First-principles data

Compound & Case & Theory & E_vac − E_CBM [eV] \\
\hline
cadmium diiodide & free-standing 2D crystal & DFT (PBE) & 3.94 \\